Task: estimate the rev-vdW-DF2 result for the band of the bend of OH bonded to Si (mixed with the Si-O stretch of OH bonded to Si; motion of the slab's own bonds; 5 modes per cell) at the reacting site after the step O-SiMe3* + Si2Cl6 → O-Si(SiCl3)Cl2* + SiMe3Cl (earlier: SiMe3(NMe2) binds at O-H and loses NMe2 as HNMe2; SiCl3 = trichlorosilyl) on (101)-oriented alpha-cristobalite SiO2 with 4.9 Q3 Si-OH surface sites per nm² (1.6 nm² cell) (remark: not checked against measurements; the product may have lower forms).
Answer: infrared intensity (per cell, field normal to the surface) 290 km/mol